{"compound": "hydroxylated monoclinic HfO2(-111), with 2.3 terminal OH, 2.3 bridging OH and 2.3 H2O per nm²", "system": "one impact of a neutral 25 eV Ar atom, target at 0 K, bombarded at normal incidence, line of incidence 1.16 Å from H (0.2 Å above the surface) and 1.18 Å from O (0.3 Å deep), depth zero at the highest host atom, negative on the vacuum side", "method": "r2SCAN molecular dynamics", "remark": "one trajectory, not a mean", "projectile depth d(t = 1.2 fs) [angstrom]": -2.95, "projectile depth d(t = 7.1 fs) [angstrom]": -2.30, "projectile depth d(t = 13 fs) [angstrom]": -1.66, "projectile depth d(t = 19 fs) [angstrom]": -1.04, "projectile depth d(t = 26.1 fs) [angstrom]": -0.40, "projectile depth d(t = 33.9 fs) [angstrom]": 0.21}
{"compound": "rearranged form of bare β-Si3N4(0001)", "system": "one impact of a neutral 25 eV Br atom, incident along the normal, aimed at a point 0.1 Å from the highest Si atom, on a line that passes 0.10 Å from Si 0.6 Å below the top and 1.66 Å from N at the top, slab at 0 K, depths below the host's highest atom, negative above it", "method": "r2SCAN molecular dynamics", "remark": "one trajectory, not a mean", "projectile depth d(t = 68.2 fs) [angstrom]": -0.21, "projectile depth d(t = 106.8 fs) [angstrom]": 0.24, "projectile depth d(t = 136.5 fs) [angstrom]": -0.08, "projectile depth d(t = 164.2 fs) [angstrom]": -0.57, "projectile depth d(t = 228.3 fs) [angstrom]": -1.71, "projectile depth d(t = 269.9 fs) [angstrom]": -1.94}
{"compound": "clean Si(100)-p(2×2) asymmetric-dimer surface after addition of 10.2 Cl/nm²", "system": "one impact of a neutral 35 eV Ar atom, normal incidence, aimed 0.1 Å from the highest Si atom, on a line passing 1.85 Å from an Cl 1.0 Å above the top and 0.10 Å from an Si at the top, slab at 0 K, depths below the host's highest atom, negative above it", "method": "r2SCAN molecular dynamics", "remark": "one trajectory, not a mean", "projectile depth d(t = 1 fs) [angstrom]": -4.20, "projectile depth d(t = 6 fs) [angstrom]": -3.55, "projectile depth d(t = 11 fs) [angstrom]": -2.90, "projectile depth d(t = 16.2 fs) [angstrom]": -2.26, "projectile depth d(t = 22 fs) [angstrom]": -1.62, "projectile depth d(t = 26.4 fs) [angstrom]": -1.29}